## ordered Ga0.8Al0.2Sb [I-4]
PET-MAD-S 1.6+D3(BJ) (machine-learned potential) results
lowest ω_opt(Γ) (< 0 if imaginary): 67.83 cm⁻¹